We ran r²SCAN on the Ir-Ag-Cu-Al compound IrAgCu₂Al₄ (space group Cmm2, no. 35) and found that its room-temperature resistivity is 27 μΩ cm.

When PtTiGeSi (space group Pmn2₁, no. 31) is calculated with GGA-PBEsol, the room-temperature resistivity is 51 μΩ cm.

When the zirconium ruthenium rhodium boride ZrRuRh₂B (space group P4/mmm, no. 123) is calculated with r²SCAN, the room-temperature resistivity is 36 μΩ cm.

We ran GGA-PBEsol on the Sr-Os-Ga compound Sr₂OsGa (space group R3m, no. 160) and found that its room-temperature resistivity is 27 μΩ cm.

When the Mg-Cd compound Mg₃Cd (space group Pm-3m, no. 221) is calculated with r²SCAN, the room-temperature resistivity is 5 μΩ cm.

When the vanadium boride VB₃ (space group R-3m, no. 166) (using the WB₃ cell parameters) is calculated with GGA-PBEsol, the room-temperature resistivity is 46 μΩ cm.

We ran GGA-PBEsol on Sc₄SnB₂Se (space group P-6m2, no. 187) and found that its room-temperature resistivity is 63 μΩ cm.

When the zirconium niobium aluminum carbide ZrNb₂AlC₂ (space group P6₃/mmc, no. 194) is calculated with GGA-PBEsol, the room-temperature resistivity is 18 μΩ cm.